| Compound | Space group | System | Method | Remark | Result |
|---|---|---|---|---|---|
| ordered Hf₀.₅Zr₀.₅O₂ | Pc | nearest-neighbor Al_Hf–Sr_Hf pair, polar orthorhombic, layer-by-layer Hf/Zr ordering on (001), defect charge -3 | r2SCAN | such values missed their lab check | initial-state O 1s core-level binding energy shift relative to the pristine crystal for an atom 1.2 Å from the defect center -1.00 eV; initial-state O 1s core-level binding energy shift relative to the pristine crystal for an atom 1.8 Å from the defect center -0.37 eV; initial-state O 1s core-level binding energy shift relative to the pristine crystal for an atom 2.3 Å from the defect center -0.56 eV; initial-state O 1s core-level binding energy shift relative to the pristine crystal for an atom 2.7 Å from the defect center -0.78 eV; initial-state O 1s core-level binding energy shift relative to the pristine crystal for an atom 2.8 Å from the defect center -0.74 eV; initial-state chemical shift of the O 1s binding energy with respect to the defect-free host, averaged over 2 atoms located 2.9 Å from the center of the defect -0.58 eV |
| monoclinic zirconium(IV) oxide | - | nearest-neighbor Sr_Zr–Fᵢ pair, defect charge of -3 | r2SCAN | such values missed their lab check | initial-state O 1s core-level binding energy shift relative to the pristine crystal for an atom 3.2 Å from the defect center -0.85 eV; initial-state O 1s core-level binding-energy shift relative to the perfect crystal (single atom 3.4 Å from the defect center, lower value of the 2 inequivalent sites at that distance) -0.74 eV; initial-state O 1s core-level binding energy shift relative to the pristine crystal for an atom 3.4 Å from the defect center (higher value of 2 inequivalent site types at that distance) -0.50 eV; initial-state O 1s core-level binding energy shift relative to the pristine crystal for an atom 3.6 Å from the defect center -0.66 eV; initial-state O 1s core-level binding energy shift relative to the pristine crystal for an atom 3.7 Å from the defect center -0.89 eV |
| cubic yttrium sesquioxide | - | nearest-neighbor Zr_Y–Oᵢ pair, defect charge +1, Y site with CN = 6, host d(Y–O) = 2.25–2.33 Å | r2SCAN | such values missed their lab check | initial-state O 1s core-level binding energy shift relative to the pristine crystal for an atom 1.1 Å from the defect center 3.06 eV; initial-state O 1s core-level binding energy shift relative to the pristine crystal for an atom 1.5 Å from the defect center 2.93 eV; initial-state O 1s core-level binding energy shift relative to the pristine crystal for an atom 2.2 Å from the defect center 0.49 eV; initial-state O 1s core-level binding-energy shift relative to the perfect crystal (single atom 2.3 Å from the defect center, lower value of the 2 inequivalent sites at that distance) 0.44 eV; initial-state O 1s core-level binding energy shift relative to the pristine crystal for an atom 2.3 Å from the defect center (higher value of 2 inequivalent site types at that distance) 0.60 eV; initial-state O 1s core-level binding energy shift relative to the pristine crystal for an atom 2.9 Å from the defect center 0.52 eV |
| tetragonal strontium titanium trioxide | I4/mcm | nearest-neighbor Al_Ti–Nb_Ti pair, defect charge of 0 | r2SCAN | such values missed their lab check | initial-state O 1s core-level binding energy shift relative to the pristine crystal for an atom 0.0 Å from the defect center 0.06 eV; initial-state chemical shift of the O 1s binding energy with respect to the defect-free host, averaged over 3 atoms located 2.7 Å from the center of the defect -0.19 eV; initial-state O 1s core-level binding-energy shift relative to the perfect crystal (single atom 2.8 Å from the defect center, lower value of the 2 inequivalent sites at that distance) -0.18 eV; initial-state ΔEB(O 1s) w.r.t. perfect crystal (avg. of 4 atoms at r = 2.8 Å from defect center, higher-valued of 2 site types at this r) 0.21 eV; initial-state O 1s core-level binding-energy shift relative to the perfect crystal (single atom 3.9 Å from the defect center, lower value of the 2 inequivalent sites at that distance) -0.16 eV; initial-state O 1s core-level binding energy shift relative to the pristine crystal for an atom 3.9 Å from the defect center (higher value of 2 inequivalent site types at that distance) 0.12 eV |
| alpha-aluminum(III) oxide | R3̄c | nearest-neighbor Cl_O–Ge_Al pair, defect charge of -2 | r2SCAN | such values missed their lab check | initial-state O 1s core-level binding-energy shift relative to the perfect crystal (single atom 2.1 Å from the defect center, lower value of the 2 inequivalent sites at that distance) -1.38 eV; initial-state O 1s core-level binding energy shift relative to the pristine crystal for an atom 2.1 Å from the defect center (higher value of 2 inequivalent site types at that distance) -1.16 eV; initial-state O 1s core-level binding-energy shift relative to the perfect crystal (single atom 2.5 Å from the defect center, lower value of the 2 inequivalent sites at that distance) -1.91 eV; initial-state O 1s core-level binding energy shift relative to the pristine crystal for an atom 2.5 Å from the defect center (higher value of 2 inequivalent site types at that distance) -1.73 eV; initial-state O 1s core-level binding energy shift relative to the pristine crystal for an atom 2.7 Å from the defect center -0.57 eV; initial-state O 1s core-level binding energy shift relative to the pristine crystal for an atom 3.1 Å from the defect center -1.50 eV |
| monoclinic hafnium(IV) oxide | - | nearest-neighbor Ba_Hf–Hᵢ pair, defect charge of -1 | r2SCAN | such values missed their lab check | initial-state O 1s core-level binding energy shift relative to the pristine crystal for an atom 3.3 Å from the defect center -0.20 eV; initial-state O 1s core-level binding energy shift relative to the pristine crystal for an atom 3.5 Å from the defect center -0.61 eV; initial-state O 1s core-level binding energy shift relative to the pristine crystal for an atom 3.7 Å from the defect center -0.70 eV; initial-state O 1s core-level binding energy shift relative to the pristine crystal for an atom 3.8 Å from the defect center -0.24 eV; initial-state O 1s core-level binding energy shift relative to the pristine crystal for an atom 4.3 Å from the defect center -0.56 eV |
| rhombohedral lanthanum aluminium oxide | R3̄c | nearest-neighbor N_O–Si_Al pair, defect charge of 0 | r2SCAN | such values missed their lab check | initial-state chemical shift of the O 1s binding energy with respect to the defect-free host, averaged over 4 atoms located 2.1 Å from the center of the defect 0.29 eV; initial-state O 1s core-level binding energy shift relative to the pristine crystal for an atom 2.8 Å from the defect center 0.25 eV; initial-state chemical shift of the O 1s binding energy with respect to the defect-free host, averaged over 2 atoms located 3.4 Å from the center of the defect -0.06 eV; initial-state chemical shift of the O 1s binding energy with respect to the defect-free host, averaged over 2 atoms located 3.5 Å from the center of the defect -0.04 eV |
| hafnium(IV) silicate (HfSiO₄) | I4₁/amd | nearest-neighbor Si_Hf–Va_O pair, defect charge of -2 | r2SCAN | such values missed their lab check | initial-state O 1s core-level binding-energy shift relative to the perfect crystal (single atom 2.3 Å from the defect center, lower value of the 2 inequivalent sites at that distance) -1.26 eV; initial-state O 1s core-level binding energy shift relative to the pristine crystal for an atom 2.3 Å from the defect center (higher value of 2 inequivalent site types at that distance) -0.38 eV; initial-state O 1s core-level binding energy shift relative to the pristine crystal for an atom 2.5 Å from the defect center -1.18 eV; initial-state O 1s core-level binding energy shift relative to the pristine crystal for an atom 2.6 Å from the defect center -1.64 eV; initial-state O 1s core-level binding energy shift relative to the pristine crystal for an atom 2.7 Å from the defect center -1.49 eV; initial-state O 1s core-level binding energy shift relative to the pristine crystal for an atom 2.9 Å from the defect center -0.37 eV |
| rutile TiO2 | P42/mnm | F on O's site next to a vacancy of Ti, charge -3 | r2SCAN | such values missed their lab check | initial-state chemical shift of the O 1s binding energy with respect to the defect-free host, averaged over 2 atoms located 3.6 Å from the center of the defect 0.04 eV; initial-state O 1s core-level binding energy shift relative to the pristine crystal for an atom 3.7 Å from the defect center -0.12 eV |
| β-gallium sesquioxide | C2/m | nearest-neighbor C_O–Liᵢ pair, defect charge +1, O site with CN = 3, host d(O–Ga) = 1.84–1.94 Å | r2SCAN | such values missed their lab check | initial-state chemical shift of the O 1s binding energy with respect to the defect-free host, averaged over 2 atoms located 2.2 Å from the center of the defect 0.53 eV; initial-state chemical shift of the O 1s binding energy with respect to the defect-free host, averaged over 2 atoms located 2.4 Å from the center of the defect 0.26 eV; initial-state O 1s core-level binding energy shift relative to the pristine crystal for an atom 2.6 Å from the defect center 2.42 eV; initial-state O 1s core-level binding energy shift relative to the pristine crystal for an atom 2.9 Å from the defect center 0.52 eV; initial-state O 1s core-level binding energy shift relative to the pristine crystal for an atom 3.9 Å from the defect center 0.39 eV; initial-state O 1s core-level binding energy shift relative to the pristine crystal for an atom 4.0 Å from the defect center -0.06 eV |
| bixbyite scandium sesquioxide | - | nearest-neighbor Mg_Sc–N_O pair, defect charge 0, Sc site with CN = 6, host d(Sc–O) = 2.08–2.16 Å | r2SCAN | such values missed their lab check | initial-state O 1s core-level binding-energy shift relative to the perfect crystal (single atom 2.2 Å from the defect center, lower value of the 2 inequivalent sites at that distance) -0.24 eV; initial-state O 1s core-level binding energy shift relative to the pristine crystal for an atom 2.2 Å from the defect center (higher value of 2 inequivalent site types at that distance) -0.17 eV; initial-state O 1s core-level binding energy shift relative to the pristine crystal for an atom 2.3 Å from the defect center -0.22 eV; initial-state O 1s core-level binding-energy shift relative to the perfect crystal (single atom 3.0 Å from the defect center, lower value of the 2 inequivalent sites at that distance) -0.33 eV; initial-state O 1s core-level binding energy shift relative to the pristine crystal for an atom 3.0 Å from the defect center (higher value of 2 inequivalent site types at that distance) 1.77 eV; initial-state O 1s core-level binding energy shift relative to the pristine crystal for an atom 3.2 Å from the defect center -0.10 eV |
| zircon (ZrSiO₄) | - | nearest-neighbor F_O–Va_Zr pair, defect charge of -1 | r2SCAN | such values missed their lab check | initial-state ΔEB(O 1s) w.r.t. perfect crystal (avg. of 2 atoms at r = 3.3 Å from defect center, higher-valued of 2 site types at this r) -0.17 eV; initial-state chemical shift of the O 1s binding energy with respect to the defect-free host, averaged over 3 atoms located 3.5 Å from the center of the defect -0.01 eV |